Calculated properties

LuScTa₂N₄O₂ [#42] by r2SCAN => computed VBM–CBM gap 1.6 eV
HfZr3STe7 [P3m1], +1.6% biaxial strain in the (0001) plane, other dimensions held by HSE06+D3(BJ) => mean density of states in a window of roughly ±0.4 eV centred on E_F 0.130 states/eV per atom
Cs₂NpCl₆ [#225] by PBEsol+U => net spin moment 0.3 μ_B/atom
NbZrW2C4 [P2/m] by SCAN+rVV10 => mean density of states in a window of roughly ±0.4 eV centred on E_F 0.334 states/eV per atom
Ca3Ni8In [R3m] by PET-OMat-S (machine-learned potential) => mean atomic volume 15 A^3/atom
CoB₂O₄ [#15], spins parallel by r2SCAN => max. atomic spin moment m_s 2.664 Bohr magnetons
BaPtCdGa₂ [#119], -0.75% uniaxial strain along [110] by PBEsol => mean atomic volume 22 A^3/atom
Ru₂NiSn₃ [#65] by vdW-DF-cx => mean atomic volume 19 A^3/atom